Calculated properties

rhombohedral ordered SnSe1.75S0.25 [R3m] by mBEEF → directional harmonic mean hole mass ⟨1/mh*⟩⁻¹ 0.790 mₑ, mixing energy relative to SnS2 and SnSe2 in the Fd-3m structure 2.454 meV per atom